DFT results

Formula	Space group	System	Method	Remark	Result
amorphous In-Zn-O with In:Zn = 1:2	-	Zn atom (bonded to 4 O; 3.19 Å from the defect) at an O vacancy (charge +2; the missing O was bonded to 3 In and 1 Zn; nearest metals In at 2.2 Å, Zn at 2.2 Å, In at 2.5 Å, In at 2.5 Å and Zn at 3.2 Å)	r²SCAN	not checked against measurements; a learned potential made the glass; includes a lasting rearrangement of the glass; without the cell's charged background, about 0.2 eV higher per unit of positive charge; with the core hole its sign may differ	initial-state ΔBE(Zn 1s) vs. the Zn mean in the defect-free film -0.03 eV; initial-state contribution to the Zn 1s binding energy shift, referenced to the same atom with no defect present 0.29 eV
monoclinic hafnia	P2<sub>1</sub>/c	lanthanum-lithium pair (La<sub>Hf</sub>–Li<sub>i</sub>), charge +2, spin 1, about C1 symmetry, nucleus: Hf with 7 O at 2.01 to 2.38 Å and 1 Li at 2.78 Å, 3.96 Å from the atom with the most spin	PBEsol on HSE06 geometries	-	atomic spin population (Voronoi partitioning) -0.009 electrons
α-cristobalite SiO2(101) with 4.9 single silanols per nm²	-	band of the antisymmetric Si-O stretch of O bonded to two Si (one mode per cell) at the reacting site before the step O-SiMe3* + AlMe3 → O-AlMe2* + SiMe4 (earlier: SiMe3(NMe2) binds at O-H and loses NMe2 as HNMe2), 1.6 nm² cell	r²SCAN+rVV10	such values missed their lab check in r2SCAN+rVV10	harmonic vibrational wavenumber ν̃ 1085 cm-1; harmonic freq. (deuterated, H → D) 1085 cm-1
substitutional W on an Ga site near the amorphous Al<sub>2</sub>O<sub>3</sub>/amorphous InGa<sub>3</sub>Zn<sub>2</sub>O<sub>8</sub> interface	-	at a depth of 0.6 Å in amorphous InGa<sub>3</sub>Zn<sub>2</sub>O<sub>8</sub> from interface 1, 4-fold coordinated by O	HSE	one site in one model; includes a wider rearrangement of the stack; a lower state of another sort isn't counted; not converged with the cell's size	Hubbard U of the defect level, U_eff, with q = +2 as the middle charge state -0.32 eV
4H-SiC(000-1), with one H on each top C atom, after replacing 12.2 H per nm² by Cl	-	removal of one surface atom as SiCl4(g), 0.98 nm² cell	HSE06//r²SCAN+rVV10	not checked against measurements; a rebuilt layer, which a real surface needn't reach; an upper bound; on the hexagonally stacked one of this polytype's two terraces	lowest-energy removal cost among the sites examined, any ligands taken off the surface 5.08 eV
substitutional N on the Ge site with added H near the GeO<sub>2</sub>/Ge(001) interface	-	d<sub>int</sub> = 4.0 Å (in Ge, from interface #1)	HSE	one site in one model; shallow levels aren't counted	preferred charge state for a Fermi level at the Ge valence-band edge 0.00 e; thermodynamically stable charge state for E<sub>F</sub> at the Ge CBM -2 e
c-boron nitride	-	nitrogen vacancy (V<sub>N</sub>), spin-polarized, total moment 1 μB at charge state +2 and 0 μB at charge state +1	HISS	-	configuration-coordinate difference ΔQ between the q = +2 and q = +1 equilibrium geometries 1.03 amu^½ Å; maximum ionic displacement between the +2 and +1 charge states 0.15 angstrom
Ag_6 cluster on 1L-MoSe<sub>2</sub>	-	without surface reaction	rev-vdW-DF2	the same calculation in r2SCAN+rVV10 missed its lab check; the flat form isn't level	energy of the heaped or upright form relative to the flat-lying form -0.17 eV
ZrCp(NMe2)3 adsorbed on bare β-Ga2O3(010)	-	not dissociated, surface concentration 0.73E14 cm-2	r²SCAN+rVV10	not checked against measurements; the surface is metastable, as it has a lower form; a bond of the surface opens	adsorbate binding energy E<sub>b</sub> (more negative = stronger binding) -4.70 eV
diamond cubic silicon	Fd-3m	bismuth-selenium pair (Bi<sub>Si</sub>–Se<sub>Si</sub>), charge 0, spin 1/2, about C3v symmetry, nucleus: Si with 4 Si at 2.35 to 2.36 Å, 3.85 Å from the atom with the most spin, mean of 3 alike	HSE	probably depends on the cell's size; the isotropic part lacks core polarization	²⁹Si isotropic hf coupling (A<sub>xx</sub> + A<sub>yy</sub> + A<sub>zz</sub>)/3 -13.5 MHz; ²⁹Si dipolar hyperfine coupling T (A∥ = a<sub>iso</sub> + 2T) -0.78 MHz
2H-MoS2	P63/mmc	Cl on S's site next to Re on Mo's site, 2H polytype, at the measured lattice, charge 0, atom: Mo with 5 S at 2.39 to 2.41 Å and 1 Cl at 2.49 Å, 2.5 Å from the defect	r²SCAN ΔSCF	such values missed their lab check, which had only other elements	Mo 3d binding energy shift with respect to the pristine bulk 0.05 eV; initial-state Mo 3d binding-energy shift with respect to the pristine crystal 0.14 eV; ΔE<sub>B</sub>(Mo 3d) due to final-state effects (vs. the pristine host) -0.09 eV
diamond (carbon)	-	nitrogen-nitrogen pair (N<sub>C</sub>–N<sub>C</sub>), charge +1, spin 1/2, about D3d symmetry, nucleus: C with 4 C at 1.53 to 1.54 Å, 3.74 Å from the atom with the most spin, mean of 6 alike	DD-PBE0 on HSE06 geometries	-	isotropic ¹³C hyperfine coupling constant 4.17 MHz; axial component b of the carbon-13 hyperfine tensor (A∥ = a + 2b) 0.69 MHz; atomic spin population (Voronoi partitioning) 0.004 electrons
atomic N adsorbed on Si-terminated NbSi<sub>2</sub>(10-12) precovered with 2.0 N per nm²	-	supercell area of 1.53 nm²	optB88-vdW//rev-vdW-DF2	the same calculation in rev-vdW-DF2 missed its lab check on clean surfaces; the surface itself rearranges; the search may have missed a lower arrangement of the layer	E<sub>form</sub> using NH<sub>3</sub> gas and H<sub>2</sub> gas as references -0.46 eV; E<sub>ads</sub> − E<sub>ads</sub>(clean surface), positive if weaker 0.07 eV
amorphous In-Ga oxide (In:Ga = 1:2)	-	Ga atom (bonded to 4 O; 3.83 Å from the defect) at an O vacancy (charge +2; the missing O was bonded to 3 Ga; nearest metals Ga at 2.0 Å, Ga at 2.1 Å, Ga at 2.2 Å, In at 3.2 Å and Ga at 3.7 Å)	HSE06 on r²SCAN geometries	such values missed their lab check; a learned potential made the glass; includes a lasting rearrangement of the glass	⁷¹Ga quadrupole coupling constant (C_Q) -16.0 MHz
clean CoO(100) surface	-	reaction Co(CF3COO)* + CF3COOH(g) → Co(CF3COO)2* + H* (on O) at a top Co atom (originally bonded to 5 O), 1.42 nm² supercell	r²SCAN+rVV10	not checked against measurements; includes a rearrangement of the surface	ΔE of ligand uptake -1.56 eV
HCOOH* → CHOH* + O* on Ru(0001) precovered with 4.9 C<sub>2</sub>H<sub>5</sub>/nm²	-	supercell area of 1.02 nm²	harmonic transition-state theory on rev-vdW-DF2	this method missed its lab check on clean surfaces' barriers; the layer has a lower arrangement that the search missed; the barrier may be too high, as the path starts above the reactants' lowest state; the search may have missed a lower arrangement of the layer	log10 of the forward rate coefficient in s⁻¹ at 200 °C 0.0; log10 of the forward rate coefficient in s⁻¹ at 300 °C 2.1; log10 of the forward rate coefficient in s⁻¹ at 400 °C 3.6; log10 of the unblocked reaction probability per gas-surface encounter at 300 °C (no blocking by the layer) -8.8